## the reaction CH3NCCH2* → CH3N* + CH2C* on Al/Sc-terminated Al3Sc(111)
optB88-vdW//rev-vdW-DF2 results
remark: the same calculation in rev-vdW-DF2 missed its lab check
forward barrier Ea,fwd, referenced to the adsorbed reactant: 0.98 eV
ETS relative to the gas-phase reactant: -1.62 eV

## gaseous RuCpH(CO), name: carbonyl(cyclopentadienyl)hydridoruthenium
ωB97X-D3(BJ) results
zero-point vibrational energy: 2.755 eV

## amorphous Si3N4 with 4.3 NH2 and 4.3 NH per 100 Å² of surface, reaction [C7H5O2]* + Ru(tmm)(CO)3 → [C7H5O2]Ru(tmm)(CO)2* + CO (Ru(tmm)(CO)3 = tricarbonyl(trimethylenemethane)ruthenium) at a full inhibitor layer of benzoic acid (bound by PhCOOH + NH2* → C7H5O2* + NH3; 4.3 per nm²), 1.16 nm² surface unit cell
ωB97M-V//r2SCAN+rVV10 results
remark: not checked against measurements; from a constrained structure, not a true saddle; its edge-sharing tetrahedra may be unusually reactive; one patch of a glass that a learned potential made; the slab has a lower form
saddle-point energy relative to the isolated reactants: 4.84 eV
activation energy from the adsorbed state: 5.41 eV

## Ir interstitial in a-TaN, initially placed in the largest voids and relaxed, averaged over sites
r2SCAN results
remark: a learned potential made the glass
Ir Bader charge at the local minimum: -0.81 e
volume of the Bader basin of Ir at its resting site: 20.3 Å3
local magnetic moment of Ir in the relaxed position: 0.0 Bohr magnetons
first-neighbour distance of the Ir atom at its local energy minimum: 2.09 Å

## Ga/Sb co-substituted rutile TiO2 (2 Ga and 2 Sb per 8 f.u., each replacing one Ti), lowest arrangement found, stress-free, space group Cmmm, the ideal rutile cell's axes a ≤ b
r2SCAN+rVV10 results
remark: this method missed its lab check; undoped rutile TiO2 comes out much too soft
frequency of the a-polarised soft phonon: 166 1/cm
soft-mode frequency along the b axis: 166 1/cm
frequency of the soft mode polarized along c: 118 1/cm
relative weight of the soft mode in the phonon part of the permittivity (E ∥ a): 0.11
relative weight of the soft mode in the phonon part of the permittivity (E ∥ b): 0.11
Δε_soft/ε_ion along c: 0.70

## *CH3C(CH2)CH3 + *O → *CH3C(CH2)CH2 + *OH on W(110)
r2SCAN+rVV10//rev-vdW-DF2 results
remark: the same calculation in rev-vdW-DF2 missed its lab check
E_act vs. separately adsorbed reactants: 1.39 eV

## rutile-type TiO2 with 2 substitutional Al on the Ti sublattice and 1 vacancy on the O sublattice per 16-formula-unit cell, relaxed to zero stress, lowest-energy configuration sampled
LDA results
remark: not checked against measurements
energy relative to 0.875 rutile TiO2 + 0.063 corundum Al2O3: 97.1 meV per formula unit

## short-circuited W(110)/Pca2_1-Hf0.5Zr0.5O2(001)/W(110) heterostructure, single-domain ordered alloy 8 cation planes thick, atomically sharp interfaces, body-centered cubic tungsten strained to the film, top contact with aluminum replacing every outermost cation and 1/2 oxygen removed per replaced cation, polarization measured from cubic fluorite and directed away from that contact
r2SCAN+rVV10 results
remark: not checked against measurements
out-of-plane polarization Pz of the film's central structure, evaluated at zero field with cubic fluorite as the reference: 50.8 μC/cm2
electric displacement field at the center of the film: 49.7 μC/cm2
mid-film strain along the film normal, referenced to bulk with identical in-plane lattice constants: 0.0 %
mean bulk cation–anion polar displacement along the out-of-plane direction: 0.29 Å

## [Cu(NO3)(H2O)5]+ (solvent: water), octahedral, doublet, ligand bound by 1 O; ligand, in any protonation state: nitrate
ωB97M-V/SMD//B3LYP-D4 with no outer waters results
energy of the highest occupied molecular orbital: -10.658 eV
E_LUMO (possibly a diffuse state): -1.080 eV
continuum solvation energy: -400.5 kJ/mol
electric dipole moment μ (centre-of-mass origin): 19.65 D

## an O vacancy holding one H in amorphous In2O3, Fermi level at the conduction band minimum, against ½O2 and ½H2
HSE06 (relaxed in HSE06) results
remark: a learned potential made the glass; not checked against measurements; only 7 of 21 sites gave a value; some of its traps are shallow in r2SCAN, and may ionise in a larger cell
SD of E_form over sites (charge state -1): 0.47 eV

## clean (0001) surface of ruthenium, reaction HfCl4 → HfCl3* + Cl* at a full inhibitor layer of 1-hexyne (bound by BuCCH → C6H9* + ½ H2; 6.3 per nm²), less one molecule per cell,, 1.57 nm² surface unit cell, gas-phase pressure of 10 Pa
transition-state theory on optB88-vdW//r2SCAN+rVV10 results
remark: not checked against measurements; from a constrained structure, not a true saddle; the top may be a constrained point on the way into the layer; with estimated vibrations
Arrhenius activation energy of the reaction from the adsorbed state at 250 °C: 1.34 eV
common logarithm of the forward reaction rate coefficient (per second, from the adsorbed state) at 250 °C: -1.0
log kb (base 10, backward reaction, s⁻¹) at 250 °C: 12.9
lg(rf / s⁻¹) per site, reverse reaction excluded, T = 250 °C: -9.7

## α-cristobalite SiO2(101) with 4.9 single silanols per nm², reaction O-H* + GeMe4 → O-GeMe3* + CH4 (first ligand exchange), 1.63 nm² cell
transition-state theory on HSE06-D3(BJ)//r2SCAN+rVV10 results
remark: r2SCAN+rVV10 missed its lab check on barriers
log10 k for the surface reaction of the adsorbed reactant (k in s⁻¹, 300 °C): -3.2
log10 k for the surface reaction of the adsorbed reactant (k in s⁻¹, 400 °C): -1.0